At the PBE0-D3(BJ)/SMD//B3LYP-D4 level, the aqueous cleavage of the Si-C bond of SiF3-CH2OH (a cluster model of a low-k film, as made or after a plasma) by water (microsolvated by 3 additional waters, in pure water, associative channel, not the lowest located) (remark: this method missed its lab check) shows a ΔG‡ at 25 °C (maximum rise in G from the reactants or any prior minimum) of 127.9 kJ/mol. According to r2SCAN+rVV10//rev-vdW-DF2, SiH2Cl2* dissociating to SiHCl2* + H* on Co/Si-terminated CoSi(100) at 0.6 iPr-dad/nm² (1.56 nm² cell, iPr-dad: 1,4-diisopropyl-1,4-diazabutadiene) (remark: the same calculation in rev-vdW-DF2 missed its lab check on clean surfaces' barriers; the slab's lower magnetic state isn't used; the clean surface's value is doubtful; the clean surface's cell may differ in width) has a transition-state destabilization relative to the clean surface, both energies referenced to the gas (positive = less stable) of -0.26 eV. At the RPBE-D3//r2SCAN+rVV10 level, Ge(100)-(2×1) with one OH and one H on each dimer (OH all on the same side of the row) and adsorbed MoF6 (adsorbed without dissociation, 0.78/nm²) (remark: not checked against measurements; the gap nearly closes, so it's sensitive to the cell and method) shows an adsorption energy E_ads (negative = exothermic) of -0.41 eV. At the DFT (r2SCAN) level, the (10-11) surface of Bi (space group R-3m) (A7 structure, 18.7 Å slab, relaxed in the 1×1 cell, cut between atomic planes 2.01 Å apart, for the Bi atom 1.51 Å below the outermost atom) (remark: may depend on the slab's thickness) shows an outward displacement from the ideal bulk position of 0.49 Å, a displacement parallel to the surface from the ideal bulk site of 0.29 Å, a Bader charge of 0.01 e and a d_min(Bi-Bi) of 3.064 Å. According to PBEsol ΔSCF on r2SCAN+rVV10 geometries, a surface Cu atom (bonded to 9 Cu, and to 2 C of the adsorbate; 0.1 Å above the adsorbate-free surface's top heavy atom; one of 2 alike) beside intact adsorbed C2H2 on Cu(111) (clean surface) (adsorbed at a surface density of 1.14 × 10¹⁴ per cm²) has a Cu 2p3/2 binding energy (referenced to the Fermi level, calibrated to one measured line) of 932.88 eV and a Cu 2p3/2 chemical shift referenced to the substrate's own Cu 2p3/2 line of 0.07 eV. According to r2SCAN+rVV10, the reaction Sn-O + HBr → Sn-Br + H-O of one molecule with one Sn-O bond in SnO2 (amorphous) (a single typical 2.05 Å bond between the attacked Sn (bound to 6 O) and the leaving O (bound to 3 Sn, angles to the bond 102° and 130°)) (remark: this method missed its lab check on reaction energies; a learned potential made the glass; other bonds change too; the search is unsure in glasses with a metal; includes a lasting rearrangement of the glass) has a product-state energy with the free molecule plus empty glass as the zero of energy (negative = more stable) of 2.59 eV. According to r2SCAN+rVV10 on rev-vdW-DF2 geometries, an ordered monolayer of the alcohol C18H38O (R-OH → RO* + H*, R = octadecyl, H* on a surface anion) on bare α-Al2O3(1-102) (remark: this kind of calculation missed its lab check) has a packing density with the lower energy per molecule (2.74 vs. 4.11) of 4.11 molecules/nm². According to r2SCAN+rVV10, the reaction Al(CH3)2* → AlCH3* + CH3* (decomposition of an adsorbed fragment; the group's CH3 moves to a surface Al atom that is three or more bonds from its site, and its Al atom bonds to a surface N atom that is two bonds from its site) at two bonded surface atoms (Al-H and N-Al(CH3)2) on otherwise clean AlN(10-10) (1.23 nm² cell) (remark: this method missed its lab check on barriers) has an E_a of 0.15 eV and a reverse activation barrier E_a,r of 0.47 eV. According to PBE0-D3(BJ)//ωB97X-D3(BJ), the gas-phase dissociative electron attachment e⁻ + CoCp(chd) → CoCp⁻ + chd (chd: 1,3-cyclohexadiene) (remark: not checked against measurements; a structure keeps a stray imaginary mode) has a thermodynamic threshold (T = 0 K) of 1.58 eV. At the HSE06 ΔSCF level, a Ga atom (bonded to 3 N at 1.95 to 1.97 Å; 1.7 Å from the defect's centre; 0.6 Å into the Al0.25Ga0.75N from the interface at the metal face (0001) of Al0.25Ga0.75N) at an N vacancy (charge +1; 1.2 Å into the amorphous Si3N4 from the interface at the metal face (0001) of Al0.25Ga0.75N) in a stack of Al0.25Ga0.75N/Si3N4 heterostructure formed on the polar surfaces of Al0.25Ga0.75N (remark: atoms' shifts narrowly missed their lab check; one small model of the interface) shows a Ga 2p XPS chemical shift relative to the average binding energy inside defect-free Al0.25Ga0.75N of 0.52 eV. At the r2SCAN+rVV10 level, initially bare GaN(10-10), after adsorbing 6.1 H per nm² (0.99 nm² cell) (remark: from a provisional projection) shows a ⟨ICOHP⟩ of intact Ga–N back bonds, before modification, surface Ga sites taking up 1 added H of -6.69 eV and an average Ga-N back-bond ICOHP after surface modification (unbroken bonds, surface Ga with 1 added H) of -5.17 eV. According to RPBE//r2SCAN+rVV10, a neutral B atom on Ga's site in adsorbate-free GaN(11-20) (1.14 nm² surface cell) (remark: r2SCAN+rVV10 missed its lab check) has an E_seg from atomic layer 5 to the outermost atomic layer (negative if favourable) of -1.84 eV, a layer-5-to-layer-2 segregation energy, counting atomic layers (negative means favourable) of -0.36 eV, a segregation energy, E(atomic layer 3) − E(atomic layer 5) of -0.01 eV and a segregation energy to the fourth atomic layer, referenced to the fifth layer (negative if favorable) of -0.07 eV. According to rev-vdW-DF2//r2SCAN+rVV10, the reaction H2O(g) → O(surface) + H2(g) on O-covered GaAs(110) at a coverage of 4.4 O atoms/nm², starting from the clean surface (1.35 nm² surface cell) (remark: r2SCAN+rVV10 missed its lab check on metals; a rebuilt layer, which a real surface needn't reach) has a coverage-averaged reaction energy, 0 → this coverage of -0.08 eV. At the DFT (r2SCAN) level, Ca migration by the vacancy mechanism in Ti5Si3 (space group P63/mcm) (on Ti's site, paired with a vacancy of Ti) (remark: this method missed its lab check; an upper bound) shows a diffusion activation energy at constant vacancy concentration of 2.78 eV. According to HSE06 on r2SCAN geometries, a Zn atom (bonded to 3 O; 2.12 Å from the defect) at an O vacancy holding one H (charge +1; as H on metal; the missing O was bonded to 4 Zn; nearest metals Zn at 1.7 Å, Zn at 1.9 Å, Zn at 2.1 Å, Zn at 2.4 Å and Zn at 3.4 Å) in amorphous Ga-Zn oxide (Ga:Zn = 1:2) (remark: such values missed their lab check; a learned potential made the glass) has a ⁶⁷Zn quadrupolar coupling constant C_Q of 46.9 MHz. At the HSE06 on r2SCAN geometries level, an O atom (bonded to 2 In and 1 Zn at 1.86 to 2.15 Å) in amorphous In-Ga-Zn-O (In:Ga:Zn = 4:1:1) (sample 6, generated by quenching, no defect introduced) (remark: such values missed their lab check; a learned potential made the glass) shows a ¹⁷O QCC (C_Q) of 4.73 MHz.